Calculated properties

crystal  symmetry  system  method  remark  result
product complex of the gas-phase abstraction Pt(MeCp)(CH3)3 + O → Pt(MeCp)(CH2)(CH3)2 + OH  -  triplet state  PW6B95-D3(BJ)//ωB97X-D3(BJ)  not checked against measurements  enthalpy relative to the separated reactants at 298 K -41.9 kJ/mol
Pt 3-mer on Si(111) with a complete CH3 termination of one CH3 on every top Si atom  -  lowest total energy among the structures sampled, no cluster-surface reaction  r2SCAN+rVV10  this method missed its lab check; may include a change of the surface itself; includes the cost of undoing the adatoms' reaction with the surface; includes a reaction with the surface; rests on an intact structure that is metastable against reacting with the surface  E_b/n relative to isolated adatoms (positive = attractive) -0.80 eV
zinc-blende AlAs  F-43m  O on As's site next to Si on Al's site, charge 0, C3v symmetry, local vibrational mode: the 4th highest of 8, 2-fold degenerate, in a phonon gap  r²SCAN  its lab check passed, but had no case like this  vibrational frequency in the harmonic approximation 303 1/cm; harmonic LVM frequency ω with ³⁰Si instead of ²⁸Si as the defect Si atom 301 1/cm
amorphous In2O3 containing an H_i defect  -  site mean  DD-PBE0 + transition-state theory with r2SCAN prefactors  a learned potential made the glass; not checked against measurements; leaves out hops that are too fast for the theory, which lowers the mean  common logarithm of the proton jump frequency in s⁻¹ from one O to another over the lowest barrier, charge state +1, at 400 °C 9.2
polar Pca2₁ Hf0.5Zr0.5O2 containing Sr on 3.12% of cation sites together with compensating O-site vacancies on 1.56% of O sites  -  (001)-oriented film at -2% epitaxial strain, biaxial, one Zr16Hf15SrO63 special quasirandom structure, uniform switching in which polar layers become spacers and vice versa  r2SCAN+rVV10  not checked against measurements  switching barrier E_b 66.2 meV per formula unit; relative energy of the reversed state (initial state = 0, dopants not redistributed) 28.0 meV per formula unit; P_s = ΔP/2 along the c axis 55.3 μC cm⁻²
(101) face of α-cristobalite (SiO2) bearing 4.9 single silanols (≡Si–OH) per square nanometre  -  reaction O-H* + SiHMe3 → O-SiMe3* + H2 (first ligand exchange), slab area 1.63 nm² per cell  rev-vdW-DF2//r2SCAN+rVV10  r2SCAN+rVV10 missed its lab check on barriers  reaction barrier with respect to the adsorbed initial state 1.53 eV; ΔE‡ relative to separated reactants 1.13 eV; reverse activation barrier E_a,r with respect to the adsorbed products 2.50 eV; largest energy rise from any state to any later state along the reaction coordinate, including product desorption 1.53 eV
gaseous Hacnac  -  name: 4-methylamino-3-penten-2-one  G0W0@ωB97X-D3(BJ)//ωB97X-D3(BJ)  -  negative of the energy of occupied level 7 relative to vacuum, counted from the highest, degenerate levels grouped 13.7 eV; negative of the energy of occupied level 8 relative to vacuum, counted from the highest, degenerate levels grouped 14.3 eV; negative of the energy of occupied level 9 relative to vacuum, counted from the highest, degenerate levels grouped 14.6 eV; negative of the energy of occupied level 10 relative to vacuum, counted from the highest, degenerate levels grouped 14.7 eV; negative of the energy of occupied level 11 relative to vacuum, counted from the highest, degenerate levels grouped 14.7 eV; negative of the energy of occupied level 12 relative to vacuum, counted from the highest, degenerate levels grouped 15.9 eV
amorphous In-Ga-Zn oxide (In:Ga:Zn = 2:1:3)  -  O atom (bonded to 2 In, 1 Ga and 1 Zn; 3.87 Å from the defect) at an O vacancy holding one H (charge -1; as H on metal; the missing O was bonded to 1 In, 1 Ga and 1 Zn; nearest metals Zn at 1.7 Å, Ga at 1.7 Å, In at 2.3 Å, In at 2.8 Å and Zn at 3.2 Å)  LAK on r2SCAN geometries  such values missed their lab check; a learned potential made the glass; it may ionize in a larger cell; metals trap two of the electrons, and in HSE06 such forms are almost never as stable as charge +1; the sign means little, as η is near 1  NQCC C_Q for ¹⁷O -3.73 MHz
beta-gallium oxide  -  beryllium incorporated on the gallium sublattice adjacent to the gallium vacancy, charge -1, spin 1/2, on the Ga site with 4 O at a mean 1.84 Å and the Ga site with 6 O at a mean 2.00 Å, about C1 symmetry, nucleus: Ga with 5 O at 1.87 to 1.99 Å, part of the defect, 3.3 Å from the atom with the most spin  HSE  this charge is never the stable one; the ground state is unsure; the isotropic part lacks core polarization  isotropic hf interaction constant a of ⁶⁹Ga -4.19 MHz; ⁶⁹Ga anisotropic hyperfine parameter b (A∥ = a + 2b) 0.36 MHz
MoP(PF3) bound to the (001) face of β-Mo2N terminated by both molybdenum and nitrogen  -  -  optB88-vdW//rev-vdW-DF2  the same calculation in rev-vdW-DF2 missed its lab check  formation energy ΔE_f with respect to solid molybdenum and gaseous HF, PH3 and H2 -3.92 eV
molybdenum monocarbide  No. 187  chromium diffusing interstitially  PBEsol on r2SCAN geometries  not checked against measurements  E_m in the (001) plane 1.66 eV; upper limit on the migration energy for diffusion in all three dimensions 3.23 eV; solution energy at the highest saddle point, relative to bulk Cr 7.94 eV
TiN(111)–orthorhombic Hf0.5Zr0.5O2–TiN(111) sandwich structure with its oxygen content raised by 5.6 atoms/nm²  -  Hf atom (bonded to 1 H at 1.99 Å and 6 O at 2.04 to 2.39 Å; bonded to the added H; 2.7 Å into the orthorhombic Hf0.5Zr0.5O2 from the electrode's outer plane that the polarization points towards) at H on O's site (1.9 Å into the orthorhombic Hf0.5Zr0.5O2 from the electrode's outer plane that the polarization points towards) in a stack  PBEsol ΔSCF on r2SCAN geometries  atoms' shifts narrowly missed their lab check; one small model of the interface; the oxide has a head-to-head domain wall; a final state screened by an electron from the metal, up to 1 eV under the poorly screened one; the oxide's binding energies are probably too high  E_B^F(Hf 4f, solid) − E_B^V(Hf 4f, HfF4 gas) -9.08 eV